Calculated properties

LDA (VWN) gives InAlPAs (P3m1) ((0001)-plane biaxial strain: +0.5%) a theoretical smallest direct gap of 1.017 eV.